DFT results

Al2Cd (space group I4/mmm) was studied in DFT (PBE), where its average Fermi velocity equals 13.46 10⁵ m/s.